{"formula": "Al(N(CH3)2)Cl adsorbed on Al-terminated Al3Ti(110)", "xc": "optB88-vdW//rev-vdW-DF2", "remark": "the same calculation in rev-vdW-DF2 missed its lab check", "formation energy relative to Al(s), CH4(g), NH3(g), HCl(g) and H2(g) [eV]": -1.58}
{"formula": "gas-phase abstraction Cu(iPr-amd) + Cl → Cu(CH3CH(CH2)NC(CH3)NCH(CH3)CH3) + HCl", "case": "iPr-amd: N,N'-diisopropylacetamidinate", "xc": "ωB97X-D3(BJ)", "distance between the C and H atoms of the reacting bond in the first reactant [angstrom]": 1.10, "C-H Mayer BO (reacting bond, reactant 1)": 0.97, "Cu partial charge in the first reactant (Hirshfeld scheme) [e]": 0.36, "Hirshfeld atomic charge of the carbon at the reaction centre in the first reactant [e]": -0.13}
{"formula": "neutral Ne atom interacting with a neutral Pd atom in vacuum", "case": "lowest electronic state found, classical scattering by the repulsive part of the potential, by centre-of-mass energy", "xc": "scalar-relativistic r²SCAN", "remark": "not checked against measurements", "cross section for momentum transfer at an energy of 100 eV [Å²]": 3.19, "cross section for momentum transfer at an energy of 300 eV [Å²]": 1.88, "cross section for momentum transfer at an energy of 1000 eV [Å²]": 0.942, "cross section for momentum transfer at an energy of 3000 eV [Å²]": 0.443}
{"formula": "wurtzite GaN", "case": "substitutional Hg impurity at the Ga site (Hg(Ga)), in its lowest form at each charge", "xc": "HSE06 hybrid DFT", "remark": "not checked against measurements", "trap level E_t − E_v (+/0) [eV]": 0.22, "d(E_T − E_V)/dp, +1/0 level [meV/GPa]": -4, "pressure coefficient of E_C − ε(+1/0) [meV/GPa]": 42}
{"formula": "pseudomorphic Nb/Ru(0001)", "xc": "rev-vdW-DF2", "remark": "the same calculation in r2SCAN+rVV10 missed its lab check on wetting", "layer 1 addition energy per atom, relative to the equilibrium bulk metal (negative: wets) [eV]": 0.10, "energy change per atom on transferring metal from its unstrained bulk to monolayer 2 [eV]": 0.27, "energy change per atom on transferring metal from its unstrained bulk to monolayer 3 [eV]": 0.39, "formation energy of the first monolayer per unit area, from the bulk metal and the bare substrate [J/m2]": 0.26, "energy cost per atom of placing the first monolayer in the second layer, with the substrate's top layer above it [eV]": -0.01}
{"formula": "4H-SiC", "case": "F-N pair (F(C)–N(C)), 4H polytype, charge -1, spin 1/2, on the hexagonal site of C and the quasi-cubic site of C, about C1 symmetry, nucleus: Si with 3 C at 1.88 to 1.96 Å and 1 F at 2.01 Å, with the most spin", "xc": "r²SCAN on HSE06 geometries", "remark": "the isotropic part lacks core polarization", "²⁹Si Fermi contact term [MHz]": -358, "²⁹Si anisotropic hyperfine parameter b (with A∥ = a + 2b) [MHz]": -28.4}
{"formula": "wz-ZnO with a cation-site Mg concentration of 75%", "case": "stress-free, one quasi-random Mg36Zn12O48 cell, single domain", "xc": "DFT-LDA", "remark": "not checked against measurements", "second-order elastic constant C11 [GPa]": 207, "second-order elastic constant C12 [GPa]": 117, "second-order elastic constant C13 [GPa]": 107, "second-order elastic constant C33 [GPa]": 154, "second-order elastic constant C44 [GPa]": 52}
{"formula": "reaction 2 Co(EtCp)2(g) + 1/2 Si2Cl6(g) → Co2Si(s) + 23/6 cyclo[C(CHCH3)CHCHCHCH](g) + 7/12 C2H4(g) + 3 HCl(g)", "xc": "r²SCAN+rVV10//rev-vdW-DF2", "remark": "this method missed its lab check, putting depositions too far uphill", "electronic energy of reaction [eV]": 5.95, "free energy of reaction, ΔG_r, at 200 °C and a partial pressure of 1 bar for each gas [eV]": 1.76, "free energy of reaction, ΔG_r, at 300 °C and a partial pressure of 1 bar for each gas [eV]": 0.99, "free energy of reaction, ΔG_r, at 400 °C and a partial pressure of 1 bar for each gas [eV]": 0.23}
{"formula": "the aqueous reaction Si(OH)(NH2)2(NHSiH3) + H3PO4 → SiH3(NH2) + Si(OH)(NH2)2(OP(O)(OH)2)", "case": "undissociated molecules at 1 mol/L in pure water, no explicit solvent", "xc": "ωB97M-V/C-PCM//B3LYP-D4", "remark": "checked against only a few measurements", "reaction Gibbs energy Δ_rG at 25 °C [kJ/mol]": -55.9}
{"formula": "amorphous In-Ga-Zn oxide (In:Ga:Zn = 2:1:1)", "case": "O atom (bonded to 3 In and 1 Zn; 3.33 Å from the defect) at interstitial H (charge -1; as a hydroxyl; nearest metals In at 2.6 Å, In at 2.7 Å, Zn at 2.8 Å, Ga at 2.8 Å and Zn at 3.2 Å)", "xc": "HSE06 on r²SCAN geometries", "remark": "such values missed their lab check; a learned potential made the glass; it may ionize in a larger cell; metals trap two of the electrons, and in HSE06 such forms are almost never as stable as charge +1", "¹⁷O QCC (C_Q) [MHz]": -2.84}
{"formula": "wurtzite AlN co-doped with Mg (16.7% of cation sites) and Hf (16.7% of cation sites)", "case": "(0001) film at +1% biaxial strain, one quasi-random Al32Mg8Hf8N48 cell", "xc": "HSE06 on r²SCAN+rVV10 geometries", "remark": "this method missed its lab check", "calculated band gap (counting any defect levels) [eV]": 3.39}
{"formula": "neutral Cr atom interacting with a neutral Sb atom in vacuum", "case": "lowest electronic state found, head-on collision, by centre-of-mass energy", "xc": "scalar-relativistic r²SCAN", "remark": "not checked against measurements", "distance of closest approach at 1000 eV [angstrom]": 0.612, "distance of closest approach at 3000 eV [angstrom]": 0.4329}
{"formula": "AlMe2Cl adsorbed on α-cristobalite SiO2(101) with 4.9 Si-CH3 per nm²", "case": "coverage 0.61 per nm², intact", "xc": "RPBE-D3//r²SCAN+rVV10", "remark": "not checked against measurements", "adsorption energy relative to ½ [AlMe2Cl]2 [eV]": 0.31}
{"formula": "O at the asymmetric 52.2° grain boundary (3 -4 0)/(2 -11 10) (Σ75) in fcc Rh", "case": "lowest arrangement found, 5.54 solute atoms per nm²", "xc": "LAK + Landauer transport", "remark": "the same calculation in r2SCAN missed its lab check on pure metals' clean boundaries; the solute changed the boundary's structure", "additional specific resistance due to the solute [fΩ m²]": 0.141, "area-normalized resistance [fΩ m²]": 0.544, "⟨R⟩ for electrons impinging from the (3 -4 0) grain [%]": 56.2, "⟨R⟩ for electrons impinging from the (2 -11 10) grain [%]": 55.8, "ballistic Landauer conductance per unit area [×10¹⁵ S/m²]": 1.030}
{"formula": "bare (0001) face of beta-Si3N4", "case": "C atom (bonded to H and 2 C, and to N of the surface) of intact adsorbed pyridine, coverage 0.67 per nm²", "xc": "r²SCAN ΔSCF on r²SCAN+rVV10 geometries", "remark": "its lab check passed, but had no case like this; the surface is metastable, as it has a lower form", "E_B(C 1s) (adsorbate-free surface E_vac = 0, calibrated to one experimental line) [eV]": 291.54}
{"formula": "Cl⁻ formation from gaseous IrCl4 by electron-induced ion-pair dissociation, leaving IrCl3⁺", "xc": "PBE0-D3(BJ)//ωB97X-D3(BJ)", "remark": "not checked against measurements; a ground state's spin is unsure", "0 K thermochemical limit for the reaction [eV]": 8.21}
{"formula": "zinc blende SiGe", "sg": "F-43m", "case": "germanium–silicon divacancy (V(Ge)–V(Si)), an ordered alloy, charge -1, spin 1/2, about C1 symmetry, nucleus: Si with 3 Ge at 2.41 to 2.50 Å, 4.42 Å from the atom with the most spin", "xc": "HSE06 hybrid DFT", "remark": "the ground state is unsure; sensitive to the k-mesh; rough, as it's sensitive to the k-mesh; the isotropic part lacks core polarization", "²⁹Si Fermi contact term [MHz]": -89.6, "²⁹Si anisotropic hyperfine parameter b (with A∥ = a + 2b) [MHz]": -4.85}
{"formula": "cyclo[C(CH(CH3)2)CHCH2C(CH3)CHCH] adsorbed on Ru(10-11)", "xc": "RPBE//rev-vdW-DF2", "remark": "the same calculation in rev-vdW-DF2 missed its lab check", "formation energy w.r.t. CH4(g) + H2(g) [eV]": 9.65}
{"formula": "LuPd2Ge", "sg": "Pnma", "case": "r2SCAN structure, axes c < b < a", "xc": "r²SCAN + Boltzmann transport with a constant relaxation time", "remark": "this method missed its lab check on Hall coefficients for a constant mean free path", "295 K ordinary Hall coeff. (low field, B along a, − for electrons, + for holes) [×10⁻¹⁰ m³/C]": -11.6, "low-field ordinary Hall constant at 295 K for a field applied along the b direction (positive if hole-like) [×10⁻¹⁰ m³/C]": -4.84, "R_H (ordinary, B → 0, B ∥ c, T = 295 K, negative if electron-like) [×10⁻¹⁰ m³/C]": -7.60, "ordinary Hall effect (OHE) coefficient averaged over orientations at 295 K (weak field, negative for electrons) [×10⁻¹⁰ m³/C]": -8.00}
{"formula": "InGaZnO4 (amorphous, low density, 5.24 g/cm³)", "case": "O atom (bonded to 2 In and 2 Zn; 3.36 Å from the defect) at an O vacancy holding one H (charge -1; as H on metal; the missing O was bonded to 2 In and 2 Zn; nearest metals In at 1.7 Å, Zn at 1.8 Å, In at 2.1 Å, Zn at 2.3 Å and Ga at 3.4 Å)", "xc": "LAK on r²SCAN geometries", "remark": "such values missed their lab check; a learned potential made the glass; it may ionize in a larger cell; metals trap two of the electrons, and in HSE06 such forms are almost never as stable as charge +1", "¹⁷O QCC (C_Q) [MHz]": 1.84}
{"formula": "gas-phase reaction AlMe(OH)2 → Al(OH)2 + Me", "xc": "a collision-limit estimate on ωB97M-V//PBE0-D3(BJ)", "remark": "not checked against measurements", "log10 of the upper limit to the high-pressure-limit rate constant (s⁻¹) at 200 °C": -22.4, "log10 of the upper limit to the high-pressure-limit rate constant (s⁻¹) at 300 °C": -15.4, "log10 of the upper limit to the high-pressure-limit rate constant (s⁻¹) at 400 °C": -10.5}
{"formula": "dissociation of GeFI2 into GeFI and I in the gas phase", "xc": "PBE0-D3(BJ)//ωB97X-D3(BJ)", "remark": "not checked against measurements", "BDE at 0 K [eV]": 1.00}
{"formula": "β-Ga2O3 (C2/m) with Ta on 8.33% of the Ga sites (3.2×10²¹ cm⁻³)", "case": "periodic array of neutral dopants, site beside 6 O, at the undoped r2SCAN lattice, no spin-orbit coupling", "xc": "HSE06 on r²SCAN geometries", "remark": "not checked against measurements; dopant states pin the Fermi level, so the carrier count is an estimate", "tantalum character of the conduction band edge [%]": 14, "CBM spin splitting (minority − majority) [eV]": -0.110}
{"formula": "Cu", "sg": "Fm-3m", "case": "unsupported (111) film with a thickness of 4.95 nm, made, 24 atomic layers, 300 K, current along [10-1]", "xc": "PBEsol on rescaled r²SCAN geometries", "remark": "not checked against measurements", "Sharvin conductance per unit width [G₀/nm]": 74.1, "ballistic Landauer conductance per cross-sectional area G/A [×10¹⁵ S/m²]": 1.16, "ballistic G/A as a fraction of the bulk value": 0.983, "electrical conductivity normalized to the bulk value for the same constant relaxation time": 0.929}